DFT results

Calculations on the (101) surface of Y5PdIn4 in P4/mmm (13.8 Å film) with hybrid DFT (HSE06) (remark: doubtful: it includes the strain energy of another functional's geometry) yield an E_surf of 1.21 J m-2.
Calculations on the (101) surface of Hf2PdCu2 in P4/mbm (12.3 Å film) with HISS (remark: doubtful: it includes the strain energy of another functional's geometry) yield an E_surf of 1.90 J m-2.
With PET-MAD-S 1.6 (machine-learned potential), we obtain for the (010) surface plane of Ba₃In₂Ge₂ in Immm, No. 71 (10.1 Å thick) an E_surf of 0.69 J m-2.
Calculations on the (112̄0) surface plane of MoSiC₂ in R3m, No. 160 (4.6 Å thick) with DFT (PBEsol) yield an E_surf of 2.06 J m-2.
Calculations on the (101̄0) surface plane of Sr₂Ni₃ in P3̄m1, No. 164 (10.5 Å thick) with r2SCAN+rVV10 (remark: doubtful: the cells may be in different spin or electronic states, so their differences needn't come from the stated change) yield an E_surf of 1.31 J m-2.
With DFT (PBEsol), we obtain for the (110) surface plane of NiAlGe in F4̄3m, No. 216 (5.9 Å thick) an E_surf of 1.54 J m-2.
Calculations on the (112̄0) surface plane of ScCu₄P₂ in R3̄m, No. 166 (9.8 Å thick) with DFT (LDA) (remark: doubtful: it includes the strain energy of another functional's geometry) yield an E_surf of 1.46 J m-2.
Calculations on the (110) surface plane of MoMnFeAl in F4̄3m, No. 216 (6.1 Å thick) with MACE-MPA-0 (machine-learned potential) yield an E_surf of 2.19 J m-2.